Calculated properties

Ba1 Se1 Sr1 Te1(101̄1) surface [R3m], half a layer of Te termination above Ba, from the bulk band edges by HSE06 → E_vac − E_VBM 5.2 eV
GaSb₀.₃₇₈As₀.₆₂₂ [F4̄3m], random solid solution by r2SCAN+rVV10 → mean nearest-neighbour Ga–Sb distance 2.61 Å, mean nearest-neighbour Ga–As distance 2.47 Å
Bi12MnO20 [C2] by r2SCAN+U → calculated bandgap energy 1.3 eV
Ba3 Ca2 Sr1 Te6(512) surface [C2/m], Ba2SrCaTe4 (out of Ba3 Ca2 Sr1 Te6) termination above Ba3 Ca2 Sr1 Te6 and, on the other side, BaCaTe2 (out of Ba3 Ca2 Sr1 Te6) termination above Ba3 Ca2 Sr1 Te6 by r2SCAN+rVV10 → average surface energy 0.62 J/m², mean tensile surface stress τ (in-plane average) 0.4 N/m